Simulation summary

formula  symmetry  case  theory  remark  result
CoCu2Pt2  R-3m, rhombohedral  -  PBEsol  -  DOS within ~0.2 eV of EF 0.787 states/eV per atom; spin polarisation of the electronic states near the Fermi level -52.36 %; polycrystalline shear modulus in the Voigt-Reuss-Hill approximation 95.24 GPa; Young's modulus (Voigt–Reuss–Hill average) 250.1 GPa; elastic modulus C11 392.6 GPa; elastic modulus C12 154.3 GPa
AlInSr6  I4/mmm, tetragonal  -  PBEsol  -  DOS within ~0.2 eV of EF 0.997 states/eV per atom; polycrystalline shear modulus in the Voigt-Reuss-Hill approximation 11.54 GPa; Young's modulus (Voigt–Reuss–Hill average) 28.59 GPa; elastic modulus C11 35.49 GPa; elastic modulus C12 7.35 GPa; elastic modulus C13 13.77 GPa
Al8Au  I4/mmm, tetragonal  (001) surface, 8.0 Å film  MGGAC  -  DOS within ~0.2 eV of EF 0.415 states/eV per atom
Al3Co2Ni  P4/mmm, tetragonal  -  r2SCAN+rVV10  -  DOS within ~0.2 eV of EF 0.556 states/eV per atom
AsPVW  Pmn21, orthorhombic  (010) surface, 17.1 Å film  r2SCAN  -  DOS within ~0.2 eV of EF 0.533 states/eV per atom
AsCuSe  Pnma, orthorhombic  (100) surface, 17.4 Å film  optB88-vdW  -  DOS within ~0.2 eV of EF 0.082 states/eV per atom
Y2ZnIn  P4/mmm  -  r2SCAN+SOC  -  DOS within ~0.2 eV of EF 0.645 states/eV per atom; average electron speed at the Fermi level 3.776 10⁵ m/s
Mo3Ta5  P4/mmm, tetragonal  (110) surface, 11.4 Å film  PBEsol  -  DOS within ~0.2 eV of EF 0.815 states/eV per atom
Al5Fe4Ga  P4/mmm, tetragonal  (110) surface, 8.2 Å film  HSE06  -  DOS within ~0.2 eV of EF 0.197 states/eV per atom; spin polarisation of the electronic states near the Fermi level 8.84 %; maximum local spin moment 2.908 μB
BaCuSn3  I4mm, tetragonal  (100) surface, 9.8 Å film  r2SCAN  doubtful  DOS within ~0.2 eV of EF 0.291 states/eV per atom
Ta4W  I4/m, tetragonal  (100) surface, 3.6 Å film  PBEsol  -  DOS within ~0.2 eV of EF 1.263 states/eV per atom
Zr2Ge  -  (100) film, about 10 Å thick, with Ti for the outermost Zr  HISS  -  DOS within ~0.2 eV of EF 0.458 states/eV per atom; spin polarisation of the electronic states near the Fermi level -6.69 %; maximum local spin moment 1.588 μB
Ag2LaZn  R-3m, rhombohedral  -  EV93  -  DOS within ~0.2 eV of EF 0.740 states/eV per atom; average electron speed at the Fermi level 4.525 10⁵ m/s
Mo5Nb4Ti  P4/mmm, tetragonal  -  BEEF-vdW  -  DOS within ~0.2 eV of EF 0.859 states/eV per atom
BiOS2Te  P4/nmm, tetragonal  -  HSE06  -  DOS within ~0.2 eV of EF 0.138 states/eV per atom
Pt8Sb  I4/mmm, tetragonal  (100) surface, 8.4 Å film  HSE06  -  DOS within ~0.2 eV of EF 0.722 states/eV per atom
Mg2LaZn2Sn2  -  (11-20) film, about 9 Å thick (on the ordered crystal's own axes)  HSE06  -  DOS within ~0.2 eV of EF 0.322 states/eV per atom
MgRuCoSi  F-43m  -  PBEsol  -  DOS within ~0.2 eV of EF 0.585 states/eV per atom; average electron speed at the Fermi level 4.292 10⁵ m/s; polycrystalline shear modulus in the Voigt-Reuss-Hill approximation 95.41 GPa; Young's modulus (Voigt–Reuss–Hill average) 246.3 GPa; elastic modulus C11 333.2 GPa; elastic modulus C12 127.8 GPa
SiW  P4/nmm, tetragonal  (100) surface, 11.0 Å film  HISS  -  DOS within ~0.2 eV of EF 0.394 states/eV per atom
Ca4PdPt2  R-3m, rhombohedral  (10-11) surface, 8.3 Å film  r2SCAN  -  DOS within ~0.2 eV of EF 0.467 states/eV per atom
AgSi2SrZn  I-4m2, tetragonal  (100) surface, 4.3 Å film  r2SCAN+D3(BJ)  doubtful  DOS within ~0.2 eV of EF 0.300 states/eV per atom
Sn2V  -  (0001)-oriented film, about 7 Å thick, with Pb for the outermost Sn  LDA  doubtful  DOS within ~0.2 eV of EF 1.331 states/eV per atom; spin polarisation of the electronic states near the Fermi level 28.38 %
Ag4Si  P-421c, tetragonal  (110) surface, 7.7 Å film  LDA  doubtful  DOS within ~0.2 eV of EF 0.254 states/eV per atom
HfS3Te3Zr2  P1, triclinic  -  rVV10  -  DOS within ~0.2 eV of EF 0.148 states/eV per atom; polycrystalline shear modulus in the Voigt-Reuss-Hill approximation 17.59 GPa; Young's modulus (Voigt–Reuss–Hill average) 44.46 GPa; Poisson's ratio (Hill) 0.264
Ag2Pd5Zr  I4/mmm, tetragonal  (100) surface, 8.1 Å film  r2SCAN  -  DOS within ~0.2 eV of EF 0.280 states/eV per atom
MoNTa  Cm, monoclinic  (010) surface, 4.4 Å film  r2SCAN+D3(BJ)  -  DOS within ~0.2 eV of EF 0.463 states/eV per atom
CoRuSc2  Fm-3m, cubic  (110) surface, 8.8 Å film  PBEsol  -  DOS within ~0.2 eV of EF 1.085 states/eV per atom
TiVMoCo  F-43m  -  PBEsol  -  DOS within ~0.2 eV of EF 0.666 states/eV per atom; polycrystalline shear modulus in the Voigt-Reuss-Hill approximation 100.3 GPa; Young's modulus (Voigt–Reuss–Hill average) 260.6 GPa; elastic modulus C11 399.7 GPa; elastic modulus C12 124.8 GPa; elastic modulus C44 81.03 GPa
PdNiAu2Sn6  P21/c  (010) surface, 6.4 Å film  HSE06  -  DOS within ~0.2 eV of EF 0.295 states/eV per atom
NbMo  Fd-3m  (001) surface, 12.8 Å film  optPBE-vdW  -  DOS within ~0.2 eV of EF 1.027 states/eV per atom
ZrNi5B2  Immm  (100) surface, 6.7 Å film  HSE06  -  DOS within ~0.2 eV of EF 0.360 states/eV per atom
Al4Ca2CuPd  Amm2, orthorhombic  -  r2SCAN+SOC  -  DOS within ~0.2 eV of EF 0.385 states/eV per atom